First-principles data

crystal  symmetry  system  functional  result
CaMgAu2Zn2  P-3m1, #164  gold-197 Mössbauer spectra  r²SCAN  quadrupolar splitting for Au 2.35 mm/s; Vzz at the Au nucleus 22.2 ×10²¹ V/m²; asymmetry parameter of the electric field gradient at Au 0.00
DyIrSi3  I4mm  193Ir Mössbauer spectrum  r²SCAN  quadrupolar splitting for Ir -1.49 mm/s; Vzz at the Ir nucleus -9.64 ×10²¹ V/m²; asymmetry parameter of the electric field gradient at Ir 0.00
Y3IrSi3  C2/m, #12  iridium-193 Mössbauer spectra  r²SCAN  quadrupolar splitting for Ir 2.23 mm/s; Vzz at the Ir nucleus 13.3 ×10²¹ V/m²; asymmetry parameter of the electric field gradient at Ir 0.72
Th2IrBr2  R-3m, #166  iridium-193 Mössbauer spectra  r2SCAN+rVV10  quadrupolar splitting for Ir -2.93 mm/s; Vzz at the Ir nucleus -19.0 ×10²¹ V/m²; asymmetry parameter of the electric field gradient at Ir 0.00
C18H14AuCl2PSe  P-1, #2  gold-197 Mössbauer spectra  r2SCAN+rVV10  quadrupolar splitting for Au 2.48 mm/s; Vzz at the Au nucleus 21.7 ×10²¹ V/m²; asymmetry parameter of the electric field gradient at Au 0.69
Cu3AuS2  P1  197Au Mössbauer spectrum  r²SCAN  quadrupolar splitting for Au -3.75 mm/s; Vzz at the Au nucleus -34.7 ×10²¹ V/m²; asymmetry parameter of the electric field gradient at Au 0.32
La3RhAu  Cmcm, #63  gold-197 Mössbauer spectra  r²SCAN  quadrupolar splitting for Au -2.32 mm/s; Vzz at the Au nucleus -21.3 ×10²¹ V/m²; asymmetry parameter of the electric field gradient at Au 0.39
Pd7Ag4Au  P-1  197Au Mössbauer spectrum  r²SCAN  quadrupolar splitting for Au 0.39 mm/s; Vzz at the Au nucleus 3.54 ×10²¹ V/m²; asymmetry parameter of the electric field gradient at Au 0.43
Cs5Au2Po  I4/mcm, #140  gold-197 Mössbauer spectra  r²SCAN  quadrupolar splitting for Au -1.41 mm/s; Vzz at the Au nucleus -12.3 ×10²¹ V/m²; asymmetry parameter of the electric field gradient at Au 0.70
BaAuSnTe3  P21/m  197Au Mössbauer spectrum  r2SCAN+rVV10  quadrupolar splitting for Au -2.47 mm/s; Vzz at the Au nucleus -20.8 ×10²¹ V/m²; asymmetry parameter of the electric field gradient at Au 0.88
Pt3AuSn6  R-3m, #166  gold-197 Mössbauer spectra  r²SCAN  quadrupolar splitting for Au -2.69 mm/s; Vzz at the Au nucleus -25.4 ×10²¹ V/m²; asymmetry parameter of the electric field gradient at Au 0.00
La12Ir6Sn  Im-3  193Ir Mössbauer spectrum  r²SCAN  quadrupolar splitting for Ir 4.80 mm/s; Vzz at the Ir nucleus 29.7 ×10²¹ V/m²; asymmetry parameter of the electric field gradient at Ir 0.53
Sr7Au3  P63mc, #186  gold-197 Mössbauer spectra  r²SCAN  quadrupolar splitting for Au 1.37 mm/s; Vzz at the Au nucleus 11.7 ×10²¹ V/m²; asymmetry parameter of the electric field gradient at Au 0.81
IrBi3  Im-3, #204  iridium-193 Mössbauer spectra  r2SCAN+rVV10  quadrupolar splitting for Ir -0.07 mm/s; Vzz at the Ir nucleus -0.46 ×10²¹ V/m²; asymmetry parameter of the electric field gradient at Ir 0.00
Pu2TcAu  P4/mmm, #123  gold-197 Mössbauer spectra  r²SCAN  quadrupolar splitting for Au 0.20 mm/s; Vzz at the Au nucleus 1.92 ×10²¹ V/m²; asymmetry parameter of the electric field gradient at Au 0.00
CaLaAu2Sb2  P63/mmc, #194  gold-197 Mössbauer spectra  r2SCAN+rVV10  quadrupolar splitting for Au 1.88 mm/s; Vzz at the Au nucleus 17.8 ×10²¹ V/m²; asymmetry parameter of the electric field gradient at Au 0.00